DFT results

BeO in P6_3mc, hexagonal, inversion boundary (IDB* model) with (10-10) boundary plane, under 3% compressive strain along the plane's normal, counting the work against that constant stress
functional: PBEsol on r2SCAN geometries
remark: not checked against measurements
fault energy per unit area: 252 mJ/m²

AlSb in F-43m, coherent twin boundary on (111), a rotation twin, under 2% compressive biaxial strain in the plane
functional: HSE06 on r2SCAN geometries
remark: not checked against measurements
fault energy per unit area: 7.5 mJ/m²